- CdSe2Zn (P3m1, trigonal): DFT (PBEsol) density 5.511 g/cm³, mean distance to the nearest neighbour 2.495 Å, lattice constant a 4.132 Å, lattice constant c 6.842 Å, mean distance from the Se site to its 4 nearest neighbours 2.545 Å
- LaNiZn (P-62m, hexagonal): r2SCAN meta-GGA energy of formation -0.4 eV per atom
- Ni3O4Zn (R-3m, rhombohedral), biaxially strained by +2% in the (0001) plane: DFT (PBEsol) lattice constant a 6.008 Å, lattice constant c 7.016 Å, density 6.937 g/cm³, mean distance to the nearest neighbour 2.092 Å, shortest distance from Ni to its first shell of neighbours 2.092 Å, longest distance from Ni to its first shell of neighbours 2.092 Å
- AlAs3Ga2 (Imm2, orthorhombic), +1.6% strain applied along the [010] axis: PBEsol+D3(BJ) volume 22 Å³ per atom
- AlB5N6 (P-62m): PBE+D3(BJ) hole mass (harmonic mean over directions) 0.922 m_e
- MoNb4W3 (Pm, monoclinic): PET-MAD-S 1.6 (machine-learned potential) (remark: without LO-TO splitting) top optical phonon 205 cm⁻¹
- CdMnTe2 (I-42d, tetragonal): DFT (PBE) (remark: not the ground state) largest spin moment on one atom 4.169 μB, energy relative to the Pmn21 structure -9.00 meV/atom
- Cd2Zn3S5 (R3m), +3.6% biaxial strain in the (0001) plane, other dimensions held: DFT (PBE) mean electron mass 0.13 electron masses